Simulation summary

Calculations on NiAs-type molybdenum mononitride (P63/mmc, hexagonal) with PBE (remark: doubtful: the k-mesh, or the interpolation on it, may be too coarse) yield an electronic density of states near the Fermi level (within about 0.2 eV) of 0.475 states/eV per atom and an average v_F of 6.844 10⁵ m/s.
With LDA, we obtain for BiVS4 (P2/m, monoclinic) an electronic density of states near the Fermi level (within about 0.2 eV) of 0.362 states/eV per atom.
Calculations on hexagonal molybdenum monophosphide (-2.4% biaxial strain parallel to (0001)) with AM05 yield an electronic density of states near the Fermi level (within about 0.2 eV) of 0.348 states/eV per atom and an average v_F of 6.848 10⁵ m/s.
With revPBE, we obtain for AgCoAl (I4mm) (+4.5% biaxial strain in the (001) plane) an electronic density of states near the Fermi level (within about 0.2 eV) of 0.514 states/eV per atom.
With r2SCAN, we obtain for γ-platinum dibismuthide (-3% biaxial strain parallel to (0001)) (remark: doubtful) an electronic density of states near the Fermi level (within about 0.2 eV) of 0.286 states/eV per atom and an E_strained − E_unstrained of 16.20 meV/atom.
Calculations on TaNi3 (Pmmn) (-1.2% uniaxial strain along [001]) with PBE yield an electronic density of states near the Fermi level (within about 0.2 eV) of 0.613 states/eV per atom.
With revPBE, we obtain for Pt2PdTiSi4 (Pm, monoclinic) an electronic density of states near the Fermi level (within about 0.2 eV) of 0.587 states/eV per atom.
With PBE, we obtain for NbAg (Pmma, orthorhombic) (fixed MoAg cell) an electronic density of states near the Fermi level (within about 0.2 eV) of 0.579 states/eV per atom and an average v_F of 4.786 10⁵ m/s.
Calculations on SnS (P63/mmc) with PBEsol yield an electronic density of states near the Fermi level (within about 0.2 eV) of 0.203 states/eV per atom, an average v_F of 6.519 10⁵ m/s and a relative energy E_rel (reference: Cmcm structure) of 109.0 meV/atom.
With PBE+D3(BJ), we obtain for LaSbN2Br2 (Pmm2, orthorhombic) (remark: doubtful) an electronic density of states near the Fermi level (within about 0.2 eV) of 0.234 states/eV per atom.
With PBE, we obtain for Ir2Cu3Al3 (P-6m2, hexagonal) an electronic density of states near the Fermi level (within about 0.2 eV) of 0.414 states/eV per atom.
With SCAN, we obtain for fcc palladium an electronic density of states near the Fermi level (within about 0.2 eV) of 2.033 states/eV per atom, an average v_F of 2.990 10⁵ m/s, an arithmetic mean of the Voigt and Reuss shear moduli of 42.83 GPa, a Young's modulus (Voigt–Reuss–Hill average) of 119.7 GPa, a stiffness matrix element C11 of 223.9 GPa and a stiffness matrix element C12 of 178.7 GPa. In the lab, it shows a shear modulus of 43 GPa (polycrystal, 298 K, coarse-grained, ultrasonic), a Young's modulus of 121 GPa (isotropic mean value), a C11 of 227 GPa (cubic, single crystal, 298 K, adiabatic) and a C12 of 177.1 GPa (single crystal, 293 K, ultrasonic).
With SCAN, we obtain for Pt2AuAg (P2/m, monoclinic) an electronic density of states near the Fermi level (within about 0.2 eV) of 0.466 states/eV per atom.
With PBE, we obtain for WMoSiN (Pmm2, orthorhombic) (+2% uniaxial deformation along [010]) an electronic density of states near the Fermi level (within about 0.2 eV) of 0.401 states/eV per atom, an average v_F of 3.838 10⁵ m/s, an E_strained − E_unstrained of 4.151 meV/atom and a uniaxial stress (+ tensile, − compressive) of 5.309 GPa.
Calculations on CoPtGeSi (Pmn21, orthorhombic) with PBEsol yield an electronic density of states near the Fermi level (within about 0.2 eV) of 0.195 states/eV per atom.
With AM05, we obtain for LaPd2As2 (I4/mmm, tetragonal) (under biaxial strain of +4.5% in the (001) plane, other dimensions fixed) an electronic density of states near the Fermi level (within about 0.2 eV) of 0.358 states/eV per atom.